* bare Cu(111), reacted Co2(CO)8 (split into 2 × C4CoO4 (on Cu)), coverage 1.14 per nm²: r2SCAN on r2SCAN+rVV10 geometries (remark: other products may be lower) Φ_(surface+adsorbate) 5.31 eV
* bare Rh(111) surface, intact adsorbed CpH, coverage 1.01 per nm²: r2SCAN on r2SCAN+rVV10 geometries Φ_(surface+adsorbate) 4.34 eV
* bare Ta(110) surface, intact adsorbed SiMe3(NHSiMe3), coverage 0.81 per nm²: r2SCAN on r2SCAN+rVV10 geometries Φ_(surface+adsorbate) 3.33 eV
* bare Ru(0001) surface, reacted WCl6 (split into Cl4W (on Ru) and 2 × Cl (on Ru)), coverage 0.99 per nm²: r2SCAN on r2SCAN+rVV10 geometries (remark: other products may be lower) Φ_(surface+adsorbate) 5.13 eV
* bare Co(0001), intact adsorbed BuNH2, coverage 1.19 per nm²: r2SCAN on r2SCAN+rVV10 geometries Φ_(surface+adsorbate) 3.75 eV
* clean NiSi(010) surface (indexed in Pnma with b as the shortest axis), intact adsorbed BMe3, coverage 0.89 per nm²: r2SCAN on r2SCAN+rVV10 geometries (remark: the thin slab distorts; the surface is metastable, as it has a lower form) Φ_(surface+adsorbate) 4.16 eV
* bare Pt(111) surface, adsorbed product of the step AlCl3 → AlCl2* + Cl*, coverage 0.94 per nm²: r2SCAN on r2SCAN+rVV10 geometries (remark: the program warned about the relaxation's electronic state; the product may have lower forms) Φ_(surface+adsorbate) 5.92 eV